Computed values

compound	space group	case	method	remark	result
HgMg₃Te₃Se	R3m, #160	-	HSE06	-	mass per unit volume 4.743 g/cc; average nearest-neighbor distance 2.689 angstrom; a-axis lattice constant 9.005 angstrom; unit cell dimension c 11.00 angstrom; average bond length from Te to its 4 closest atoms 2.795 angstrom; average bond length from Se to its 4 closest atoms 2.653 angstrom
LiRb₂As(010) surface	Cmcm, #63	8.2 Å film	rMS-RPBEl	doubtful: the gap is so narrow that the bands may be crossed or inverted	computed minimum direct band gap 0.075 eV
AgAuK₂O₄	Amm2, #38	neutral Au vacancy, 32-atom cell, from the pure elements	r2SCAN	-	formation enthalpy 4.60 eV
Ta₂Se	P4/nmm, #129	Au substituting for Ta (14-fold site), 1 in 16	HSE06+D3(BJ)	-	DOS within ~0.4 eV of E_F 0.442 states/eV per atom
Al₂CuPt₂Ru	P4̄m2, #115	neutral Cu on the Pt site, 24-atom cell	r2SCAN	-	mean outward displacement of first-shell atoms from the defect site -0.050 angstrom; greatest distance moved by any host atom 0.134 angstrom
CuC₃NH₄I	-	neutral N on the C site (next to 1 H) in a sheet, 40-atom cell	r2SCAN	-	total spin magnetic moment of the cell 1 μ_B; largest atomic spin magnetic moment 0.229 μ_B
MnCo2Al	Fm-3m	Ti substituting for Mn, 1 in 8	PET-OMat-S (machine-learned potential)	-	substitution energy -1.08 eV
ordered Ge₀.₇₅Si₀.₂₅(010) surface	Pmm2, #25	6.5 Å film, hydrogen-capped	HSE12s	-	computed band gap E_g 1.47 eV